the gas-phase dissociative ionization e⁻ + CoOBr → CoO + Br⁺ + 2 e⁻ by r²SCAN-D4//ωB97X-D3(BJ) (remark: not checked against measurements) => minimum energy thermochemically required for the reaction at 0 K 15.51 eV
the gas-phase dissociative ionization e⁻ + AlCl(NH3) → AlCl⁺ + NH3 + 2 e⁻ by ωB97M-V//ωB97X-D3(BJ) (remark: not checked against measurements) => minimum energy thermochemically required for the reaction at 0 K 9.71 eV
gas-phase ion-pair dissociation e⁻ + NbI3 → NbI2⁺ + I⁻ + e⁻ by r²SCAN-D4//ωB97X-D3(BJ) (remark: not checked against measurements) => minimum energy thermochemically required for the reaction at 0 K 7.57 eV
gas-phase ion-pair dissociation e⁻ + AlHI2 → AlHI⁺ + I⁻ + e⁻ by ωB97M-V//ωB97X-D3(BJ) (remark: not checked against measurements) => minimum energy thermochemically required for the reaction at 0 K 7.58 eV
gas-phase dissociative attachment (e + GeF(OH)3 → OH⁻ + GeF(OH)2) by CCSD(T)//ωB97X-D3(BJ) (remark: not checked against measurements) => minimum energy thermochemically required for the reaction at 0 K 2.81 eV
the gas-phase dissociative electron attachment e⁻ + InMe(NMe3) → In(NMe3) + CH3⁻ by r²SCAN-D4//ωB97X-D3(BJ) (remark: not checked against measurements) => minimum energy thermochemically required for the reaction at 0 K 2.22 eV
gas-phase dissociative ionization e⁻ + HfCl3(dmp) → HfCl2(dmp)⁺ + Cl + 2 e⁻, dmp: 3-dimethylaminopropyl by r²SCAN-D4//ωB97X-D3(BJ) (remark: not checked against measurements) => minimum energy thermochemically required for the reaction at 0 K 10.52 eV
the gas-phase dissociative electron attachment e⁻ + GeMe2(NMe2) → GeMe2⁻ + NMe2 by PBE0-D3(BJ)//ωB97X-D3(BJ) (remark: not checked against measurements) => minimum energy thermochemically required for the reaction at 0 K 1.46 eV
gas-phase dissociative ionization e⁻ + Fe(CO)3(NCMe) → Fe(CO)3⁺ + MeCN + 2 e⁻, NCMe: acetonitrile by PBE0-D3(BJ)//ωB97X-D3(BJ) (remark: not checked against measurements) => minimum energy thermochemically required for the reaction at 0 K 8.29 eV
gas-phase dissociative ionization e⁻ + SnCl4(thf) → SnCl4⁺ + THF + 2 e⁻, thf: tetrahydrofuran by r²SCAN-D4//ωB97X-D3(BJ) (remark: not checked against measurements) => minimum energy thermochemically required for the reaction at 0 K 11.56 eV
polar dissociation of an isolated Co(CO)2(NO)(OH2) molecule to Co(CO)2(OH2)⁺ and NO⁻ by electron impact by ωB97M-V//ωB97X-D3(BJ) (remark: not checked against measurements; spin-contaminated) => minimum energy thermochemically required for the reaction at 0 K 7.40 eV
PCl2 + Br⁻ channel of DEA to gaseous PCl2Br by B2GP-PLYP-D3(BJ)//ωB97X-D3(BJ) (remark: not checked against measurements) => minimum energy thermochemically required for the reaction at 0 K -0.68 eV
the gas-phase dissociative electron attachment e⁻ + C6F12O → CF3CF2C(O)C(CF3)2⁻ + F, parent molecule: perfluoro(2-methyl-3-pentanone) by PBE0-D3(BJ)//ωB97X-D3(BJ) (remark: not checked against measurements) => minimum energy thermochemically required for the reaction at 0 K 0.16 eV
the gas-phase dissociative ionization e⁻ + CF2BrCF2Br → CF2BrCF2⁺ + Br + 2 e⁻, parent molecule: 1,2-dibromotetrafluoroethane by ωB97M-V//ωB97X-D3(BJ) => minimum energy thermochemically required for the reaction at 0 K 11.52 eV
gas-phase dissociative electron attachment e⁻ + Ti(SMe)4 → Ti(SMe)3 + SMe⁻ by ωB97M-V//ωB97X-D3(BJ) (remark: not checked against measurements) => minimum energy thermochemically required for the reaction at 0 K 0.95 eV
gas-phase dissociative electron attachment e⁻ + CuH(dmap) → CuH⁻ + dmap, dmap: 1-dimethylamino-2-propoxo by ωB97M-V//ωB97X-D3(BJ) (remark: not checked against measurements) => minimum energy thermochemically required for the reaction at 0 K 2.34 eV
gas-phase dissociative ionization e⁻ + GaF3(PMe3) → GaF3 + PMe3⁺ + 2 e⁻ by B2GP-PLYP-D3(BJ)//ωB97X-D3(BJ) (remark: not checked against measurements) => minimum energy thermochemically required for the reaction at 0 K 9.44 eV
the gas-phase ion-pair formation e⁻ + HfF(NMe2)3 → Hf(NMe2)3⁺ + F⁻ + e⁻ by B2GP-PLYP-D3(BJ)//ωB97X-D3(BJ) (remark: not checked against measurements) => minimum energy thermochemically required for the reaction at 0 K 8.92 eV
the gas-phase dissociative electron attachment e⁻ + TiCl3(NHMe) → TiCl3⁻ + NHMe by B2GP-PLYP-D3(BJ)//ωB97X-D3(BJ) (remark: not checked against measurements) => minimum energy thermochemically required for the reaction at 0 K 1.46 eV
gas-phase dissociative ionization e⁻ + Si(tBu)Cl3 → SiCl3⁺ + tBu + 2 e⁻ by B2GP-PLYP-D3(BJ)//ωB97X-D3(BJ) (remark: not checked against measurements) => minimum energy thermochemically required for the reaction at 0 K 11.47 eV
BCl(NH2) + Cl⁻ channel of DEA to gaseous BCl2(NH2) by B2GP-PLYP-D3(BJ)//ωB97X-D3(BJ) (remark: not checked against measurements) => minimum energy thermochemically required for the reaction at 0 K 1.60 eV
gas-phase reaction e + RhHCl → RhCl + H⁺ + 2e by r²SCAN-D4//ωB97X-D3(BJ) (remark: not checked against measurements) => minimum energy thermochemically required for the reaction at 0 K 16.28 eV
the gas-phase dissociative ionization e⁻ + Ge(O)H → GeH + O⁺ + 2 e⁻ by r²SCAN-D4//ωB97X-D3(BJ) (remark: not checked against measurements) => minimum energy thermochemically required for the reaction at 0 K 18.49 eV
the gas-phase dissociative electron attachment e⁻ + Me2S2 → SMe⁻ + SMe, parent molecule: dimethyl disulfide by PBE0-D3(BJ)//ωB97X-D3(BJ) (remark: not checked against measurements) => minimum energy thermochemically required for the reaction at 0 K 1.01 eV
gas-phase dissociative electron attachment e⁻ + GeCl2(PMe3) → GeCl2⁻ + PMe3 by r²SCAN-D4//ωB97X-D3(BJ) (remark: not checked against measurements) => minimum energy thermochemically required for the reaction at 0 K -0.31 eV
gas-phase ion-pair formation e⁻ + WO2H(OiPr) → WO2H⁻ + OiPr⁺ (rearranged) + e⁻ by PBE0-D3(BJ)//ωB97X-D3(BJ) (remark: not checked against measurements; a ground state's spin is unsure) => minimum energy thermochemically required for the reaction at 0 K 8.63 eV
the gas-phase dissociative electron attachment e⁻ + PdH(acac) → PdH + acac⁻, acac: acetylacetonato by PBE0-D3(BJ)//ωB97X-D3(BJ) (remark: not checked against measurements) => minimum energy thermochemically required for the reaction at 0 K -0.22 eV
the gas-phase dissociative ionization e⁻ + RuFCl → RuF⁺ + Cl + 2 e⁻ by PBE0-D3(BJ)//ωB97X-D3(BJ) (remark: not checked against measurements) => minimum energy thermochemically required for the reaction at 0 K 12.52 eV
gas-phase ion-pair formation e⁻ + Rh(Me-amd)(C2H4)2 → Rh(Me-amd)(C2H4)⁻ + C2H4⁺ + e⁻, Me-amd: N,N'-dimethylacetamidinato by PBE0-D3(BJ)//ωB97X-D3(BJ) (remark: not checked against measurements) => minimum energy thermochemically required for the reaction at 0 K 11.12 eV
gas-phase dissociative electron attachment e⁻ + InMe3(SMe2) → InMe2(SMe2)⁻ (as loosely held pieces) + CH3 by B2GP-PLYP-D3(BJ)//ωB97X-D3(BJ) (remark: not checked against measurements) => minimum energy thermochemically required for the reaction at 0 K 1.75 eV
TeOCl + Cl⁻ channel of DEA to gaseous TeOCl2 by ωB97M-V//ωB97X-D3(BJ) (remark: not checked against measurements) => minimum energy thermochemically required for the reaction at 0 K -1.00 eV
the gas-phase dissociative ionization e⁻ + SnCl2(C2H4) → SnCl2 + C2H4⁺ + 2 e⁻ by r²SCAN-D4//ωB97X-D3(BJ) (remark: not checked against measurements) => minimum energy thermochemically required for the reaction at 0 K 10.53 eV